Computed values

| Compound | Space group | System | Theory | Result |
|---|---|---|---|---|
| monoclinic WNi | No. 11 | (110) face, non-spin-polarized | r²SCAN | WF 4.62 eV |
| orthorhombic Pt5ZnAl2 | No. 65 | - | r²SCAN | bulk modulus 224 GPa |
| triclinic Li6Mn2O7 | No. 2 | - | r²SCAN | mean atomic volume 8.6 Å3/atom |
| tetragonal Ag2HgSiSe4 | No. 121 | - | r²SCAN | mean atomic volume 25.9 Å3/atom |
| Ag8CrSn3Te4S8 | Fmm2 | - | HSE | calculated E_gap 0.57 eV |
| rhombohedral Co3Al4 | No. 166 | - | r²SCAN | E_f -0.40 eV atom⁻¹ |
| ZrS2 | Fd-3m | (100) surface | RPBE | H adsorption energy (RPBE) 0.10 eV |
| rhombohedral ZnAlAsS | No. 160 | - | HSE06 with spin-orbit coupling where it matters, at 300 K | density of states effective mass of holes calculated with the HSE06 hybrid functional 0.54 m₀ |
| rhombohedral In2HfBr6 | No. 148 | - | G0W0 from r2SCAN | calculated G₀W₀ quasiparticle band gap 4.41 eV |
| ZrZn3 | P63/mmc | - | r²SCAN | Wulff-averaged surface energy 1.462 J m⁻²; area fraction of the dominant facet family in the Wulff shape 45 %; flatness of the Wulff construction 1; elongation of the crystal's equilibrium form 1.19; equilibrium morphology sphericity 0.94; E_f of a 5 nm nanoparticle -0.136 eV atom⁻¹ |
| orthorhombic Er4SiTe3 | No. 65 | - | r²SCAN | shear modulus G 41 GPa; Young's modulus E 102 GPa |
| TiVC | Pnma | - | r²SCAN | bulk modulus 192 GPa |
| rhombohedral Ca2NCl | No. 166 | - | r2SCAN+rVV10 | bulk modulus 68 GPa |
| TbAl4 | Imma | (103) surface | r²SCAN | WF 4.18 eV |
| tetragonal InGaTe | No. 109 | - | r²SCAN | shear modulus G 17 GPa; Young's modulus E 44 GPa |
| orthorhombic Sr3Pd2Bi3 | No. 63 | - | r²SCAN | shear modulus G 26 GPa; Young's modulus E 67 GPa |